Simulation summary

crystal, symmetry, case, functional, remark, result
m-ZrO2, -, "La on the Zr site complexed with F on the O site, charge +1, spin 1/2, on the O site with 3 Zr at a mean 2.09 Å, about C1 symmetry, nucleus: O with 1 O at 2.10 Å and 4 Zr at 2.22 to 2.47 Å, 2.1 Å from the atom with the most spin", PBEsol on HSE06 geometries, "a lower, rearranged state exists", a_iso(¹⁷O) -50.0 MHz; ¹⁷O dipolar hyperfine coupling T (A∥ = a_iso + 2T) -62.1 MHz; eQV_zz/h at the ¹⁷O nucleus -5.80 MHz; spin-up minus spin-down electron count in the atom's Voronoi cell 0.399 electrons
corundum (Al2O3), -, "vacancy on the O sublattice complexed with Ca on the Al site, charge +2, spin 1/2, about C1 symmetry, nucleus: O with 3 Al at 1.89 to 2.02 Å and 1 Ca at 2.78 Å, with the most spin", DD-PBE0 on HSE06 geometries, -, a_iso(¹⁷O) -57.8 MHz; ¹⁷O dipolar hyperfine coupling T (A∥ = a_iso + 2T) -127 MHz; eQV_zz/h at the ¹⁷O nucleus -14.0 MHz; spin-up minus spin-down electron count in the atom's Voronoi cell 0.832 electrons
tetragonal SrTiO3, -, "Pd on the Ti site, charge -1, spin 1/2, about C1 symmetry, nucleus: O with 1 Ti at 1.93 Å, 1 Pd at 2.00 Å and 4 Sr at 2.65 to 2.83 Å, 2.0 Å from the atom with the most spin", DD-PBE0 on HSE06 geometries, some of the distortion may be the host's own, a_iso(¹⁷O) -19.4 MHz; ¹⁷O dipolar hyperfine coupling T (A∥ = a_iso + 2T) -3.90 MHz; eQV_zz/h at the ¹⁷O nucleus -5.81 MHz; spin-up minus spin-down electron count in the atom's Voronoi cell 0.020 electrons
bixbyite In2O3, Ia-3, "C on O's site, charge +3, spin 1/2, about C1 symmetry, nucleus: O with 4 In at 2.16 to 2.24 Å, 3.35 Å from the atom with the most spin", PBEsol on HSE06 geometries, this charge is never the stable one, a_iso(¹⁷O) -44.4 MHz; ¹⁷O dipolar hyperfine coupling T (A∥ = a_iso + 2T) -5.70 MHz; eQV_zz/h at the ¹⁷O nucleus 1.49 MHz; spin-up minus spin-down electron count in the atom's Voronoi cell 0.049 electrons
B4 ZnO, -, "S on the O site, charge +1, spin 1/2, about C1 symmetry, nucleus: O with 4 Zn at 1.94 to 2.00 Å, 3.27 Å from the atom with the most spin, mean of 2 alike", PBEsol on HSE06 geometries, this charge is never the stable one; not fully relaxed; probably depends on the cell's size; sensitive to the k-mesh, a_iso(¹⁷O) -2.26 MHz; ¹⁷O dipolar hyperfine coupling T (A∥ = a_iso + 2T) -5.85 MHz; eQV_zz/h at the ¹⁷O nucleus 0.28 MHz; spin-up minus spin-down electron count in the atom's Voronoi cell 0.037 electrons
baddeleyite-type HfO2, -, "interstitial Li atom complexed with Si on the Hf site, charge 0, spin 1/2, about C1 symmetry, nucleus: O with 1 Li at 1.90 Å and 3 Hf at 2.12 to 2.21 Å, 2.73 Å from the atom with the most spin", r2SCAN on HSE06 geometries, this charge is never the stable one; in a test radical the isotropic part was over 25% off the all-electron value, a_iso(¹⁷O) -22.6 MHz; ¹⁷O dipolar hyperfine coupling T (A∥ = a_iso + 2T) -4.47 MHz
MgO, Fm-3m, "Ga on Mg's site next to a vacancy of O, charge 0, spin 1/2, about C4v symmetry, nucleus: O with 6 Mg at 2.10 to 2.12 Å, 3.5 Å from the atom with the most spin, mean of 4 alike", DD-PBE0 on HSE06 geometries, -, a_iso(¹⁷O) -4.48 MHz; ¹⁷O dipolar hyperfine coupling T (A∥ = a_iso + 2T) -0.92 MHz; eQV_zz/h at the ¹⁷O nucleus -0.36 MHz; spin-up minus spin-down electron count in the atom's Voronoi cell 0.006 electrons
cubic Y2O3, Ia-3, "Hf on Y's site next to a vacancy of O, charge 0, spin 1/2, on the Y site with 6 O at a mean 2.28 Å, about C1 symmetry, nucleus: O with 4 Y at 2.23 to 2.26 Å, 2.24 Å from the atom with the most spin", r2SCAN on HSE06 geometries, in a test radical the isotropic part was over 25% off the all-electron value, a_iso(¹⁷O) -9.50 MHz; ¹⁷O dipolar hyperfine coupling T (A∥ = a_iso + 2T) -2.30 MHz
ordered Hf0.5Zr0.5O2, Pc, "interstitial H atom complexed with Mg on the Hf site, polar orthorhombic phase, Hf and Zr in alternate (001) planes, charge 0, spin 1/2, about C1 symmetry, nucleus: O with 1 Hf at 2.00 Å, 1 Zr at 2.10 Å and 1 Mg at 2.13 Å, 2.65 Å from the atom with the most spin", r2SCAN on HSE06 geometries, this charge is never the stable one; in a test radical the isotropic part was over 25% off the all-electron value, a_iso(¹⁷O) -13.0 MHz; ¹⁷O dipolar hyperfine coupling T (A∥ = a_iso + 2T) -11.8 MHz
rutile GeO2, -, "N on the O site complexed with N on the O site, charge 0, spin 1, about C2h symmetry, nucleus: O with 3 Ge at 1.88 to 1.92 Å, 2.69 Å from the atom with the most spin, mean of 4 alike", DD-PBE0 on HSE06 geometries, -, a_iso(¹⁷O) -3.28 MHz; ¹⁷O dipolar hyperfine coupling T (A∥ = a_iso + 2T) -1.73 MHz; eQV_zz/h at the ¹⁷O nucleus 7.84 MHz; spin-up minus spin-down electron count in the atom's Voronoi cell 0.018 electrons
α-quartz SiO2, P3221, "interstitial Li atom complexed with C on the O site, charge 0, spin 1/2, about C1 symmetry, nucleus: O with 2 Si at 1.61 to 1.62 Å, 2.81 Å from the atom with the most spin", r2SCAN on HSE06 geometries, in a test radical the isotropic part was over 25% off the all-electron value, a_iso(¹⁷O) -11.3 MHz; ¹⁷O dipolar hyperfine coupling T (A∥ = a_iso + 2T) -4.48 MHz
anatase TiO2, I41/amd, "Mg on Ti's site next to interstitial H, charge 0, spin 1/2, about Cs symmetry, nucleus: O with 3 Ti at 1.91 to 2.00 Å, 2.7 Å from the atom with the most spin, mean of 2 alike", r2SCAN on HSE06 geometries, this charge is never the stable one; in a test radical the isotropic part was over 25% off the all-electron value, a_iso(¹⁷O) -11.8 MHz; ¹⁷O dipolar hyperfine coupling T (A∥ = a_iso + 2T) -7.98 MHz
hexagonal La2O3, P-3m1, "Zr on La's site next to a vacancy of O, charge +2, spin 1/2, on the O site with 4 La at a mean 2.39 Å, about C3v symmetry, nucleus: O with 6 La at 2.63 to 2.80 Å, 2.63 Å from the atom with the most spin, mean of 3 alike", DD-PBE0 on HSE06 geometries, -, a_iso(¹⁷O) -4.02 MHz; ¹⁷O dipolar hyperfine coupling T (A∥ = a_iso + 2T) -1.48 MHz; eQV_zz/h at the ¹⁷O nucleus 0.54 MHz; spin-up minus spin-down electron count in the atom's Voronoi cell 0.037 electrons
InGaZnO4, P2/m, "Li on the Zn site complexed with Li on the Zn site, Ga and Zn ordered in rows, charge -1, spin 1/2, about Cs symmetry, nucleus: O with 2 Ga at 1.86 to 2.12 Å and 2 Zn at 2.03 Å, 2.67 Å from the atom with the most spin", DD-PBE0 on HSE06 geometries, -, a_iso(¹⁷O) -5.41 MHz; ¹⁷O dipolar hyperfine coupling T (A∥ = a_iso + 2T) -7.71 MHz; eQV_zz/h at the ¹⁷O nucleus -2.74 MHz; spin-up minus spin-down electron count in the atom's Voronoi cell 0.040 electrons
rutile SnO2, P42/mnm, "Ni on the Sn site, charge +1, spin 1/2, about C2v symmetry, nucleus: O with 1 Ni at 1.93 Å and 2 Sn at 2.30 Å, with the most spin", DD-PBE0 on HSE06 geometries, -, a_iso(¹⁷O) -58.8 MHz; ¹⁷O dipolar hyperfine coupling T (A∥ = a_iso + 2T) -132 MHz; eQV_zz/h at the ¹⁷O nucleus -12.0 MHz; spin-up minus spin-down electron count in the atom's Voronoi cell 0.912 electrons
zircon-type HfSiO4, -, "F on the O site complexed with F on the O site, charge +1, spin 1/2, about C2 symmetry, nucleus: O with 1 Si at 1.63 Å and 2 Hf at 2.19 to 2.24 Å, 1.63 Å from the atom with the most spin, mean of 2 alike", r2SCAN on HSE06 geometries, this charge is never the stable one; in a test radical the isotropic part was over 25% off the all-electron value, a_iso(¹⁷O) -39.0 MHz; ¹⁷O dipolar hyperfine coupling T (A∥ = a_iso + 2T) -6.56 MHz